Simulation summary

HSE06 run on Ge5SnS5Te in #156 (remark: doubtful: it includes the strain energy of another functional's geometry) finished: energy of formation = -0.07 eV/atom
RPA@r2SCAN run on HfSi in P63/mmc finished: energy of formation = -0.06 eV/atom; vs experimental value: HfSi (Pnma): formation enthalpy = -142 kJ/mol (298 K)
BEEF-vdW run on niobium tin platinum sulfide NbSnPtS6 in #146 finished: energy of formation = -0.54 eV/atom
HSE06 run on In2AlN2Sb in #164 finished: energy of formation = -0.04 eV/atom
HSE06 run on Ti-Ir-Ni-Al compound Ti4IrNiAl6 in #44 finished: energy of formation = -0.57 eV/atom
MACE-MPA-0 (machine-learned potential) run on Co-Pt compound Co2Pt in #164 finished: energy of formation = 0.01 eV/atom
r²SCAN run on copper thallium sulfide CuTlS2 in #115 finished: energy of formation = -0.32 eV/atom; vs experimental value: CuTlS2 (phase not stated): formation enthalpy = -98.6 kJ/mol (298 K, EMF)
PBEsol run on Ti-Co-Al compound Ti3Co5Al2 in #123 finished: energy of formation = -0.53 eV/atom
SOGGA run on As5P3 in #1, P1 order with 75% unlike pairs (remark: doubtful: it includes the strain energy of another functional's geometry) finished: energy of formation = 0.10 eV/atom
PET-OMat-S (machine-learned potential) run on hafnium indium carbide MAX phase in #194 finished: energy of formation = -0.74 eV/atom
HSE06 run on TiNi (nitinol) in #166 (remark: doubtful: it includes the strain energy of another functional's geometry) finished: energy of formation = -0.07 eV/atom; vs experimental value: TiNi (B2, Pm-3m): formation enthalpy = -68 kJ/mol, or -0.35 eV/atom
PBEsol run on molybdenum iridium silicide MoIrSi in #189 finished: energy of formation = -0.51 eV/atom
TM run on VMo3SSe7 in #6 (remark: doubtful: it includes the strain energy of another functional's geometry) finished: energy of formation = -0.76 eV/atom
r²SCAN run on Mg-Sc-Ag-Zn compound MgSc4Ag2Zn in #166 finished: energy of formation = -0.25 eV/atom
r²SCAN run on Rb2TiH5 in P4/mmm finished: energy of formation = -0.22 eV/atom
r2SCAN+SOC run on Ag-Cu-In compound Ag8CuIn3 in #156 finished: energy of formation = 0.08 eV/atom